We ran DFT (r2SCAN) on iron boride (FeB₄) in Pnnm, orthorhombic and found that its ΔEf is -0.1 eV per atom. We ran DFT (r2SCAN) on a (0001) slab of MgNi₂Sn₂ intermetallic in P3̄m1, trigonal (no spin) and found that its E_surf is 1.0 J m⁻². We ran DFT (r2SCAN) on La₄PdCu₃ intermetallic in Pmm2, orthorhombic and found that its shear modulus μ is 10 GPa and its elastic modulus (E) is 27 GPa. We ran DFT (r2SCAN) on TlPd2S3 in P-3m1 and found that its shear modulus μ is 18 GPa and its elastic modulus (E) is 45 GPa. We ran hybrid DFT (HSE06) on anosovite-type Ta₃N₅ and found that its magnetic moment per atom is 0.0 μ_B/atom. When ordered In₀.₅Ga₁.₅O₃ in Cm, monoclinic is calculated with DFT (r2SCAN), the ion-clamped dielectric constant (r²SCAN) is 3.86. We ran DFT (r2SCAN) on a (101̄1) slab of calcium aluminum oxide (Ca₃Al₂O₆) in R3, rhombohedral (remark: may be polar) and found that its E_surf is 1.5 J m⁻². We ran DFT (r2SCAN) on ordered In₁.₅Ga₀.₅O₃ in R3̄, rhombohedral and found that its ΔEf is -1.9 eV per atom. We ran DFT (r2SCAN) on Sr3Ga in P63/m and found that its magnetic moment per atom is 0.0 μ_B/atom. When iron cobalt boride (FeCoB₃) in Cmcm, orthorhombic is calculated with DFT (r2SCAN), the site magnetic moment (max.) is 2.57 μB, the magnetization is 0.88 T, the Fermi-level spin polarization magnitude is 13 % and the energy of the lowest non-ferromagnetic order relative to the ferromagnetic state is 22 meV per magnetic atom. We ran optB86b-vdW on aluminum selenide (AlSe) in P6₃/mmc, hexagonal and found that its mean atomic volume is 25 A^3/atom. We ran DFT (r2SCAN) on erbium gallium sulfide (Er₄GaS₂) in Cmcm, orthorhombic and found that its r2SCAN electron-phonon resistivity at 300 K in the lowest-resistivity direction is 63.19 μΩ cm. We ran r²SCAN+rVV10 on the (114) surface of MgGa2PbAs4 in I-42m (remark: may be polar) and found that its E_surf is 0.8 J m⁻². We ran Boltzmann equation in the hybrid HSE06, with Ba's mass set to 40 on BaCr2O4 in Pmmn (temperature: 300, mass of: Ba, mass: 40.0) (remark: without scattering by spins) and found that its average κL at 300 K (HSE06 BTE, one element's mass modified) is 17.42 W/(m·K), its largest principal value of the HSE06 BTE lattice thermal conductivity tensor at 300 K after mass substitution on one element is 23.44 W/(m·K), its smallest principal value of the HSE06 BTE lattice thermal conductivity tensor at 300 K with the mass of one element artificially altered is 8.73 W/(m·K), its κL,max/κL,min at 300 K (HSE06 phonon BTE, mass of one element altered) is 2.69, its average isotopically pure lattice thermal conductivity at 300 K (BTE, HSE06, atomic mass of one element changed) is 17.70 W/(m·K) and its HSE06 phonon BTE thermal conductivity in the a direction at 300 K with a modified mass for one atomic species is 20.10 W/(m·K). When Zn2PbGeAs4 in I-4 is calculated with hybrid DFT (HSE06), the calculated Eg is 0.3 eV. We ran DFT (r2SCAN) on VAs₆O₁₂ in R3̄, rhombohedral and found that its ΔEf is -1.4 eV per atom.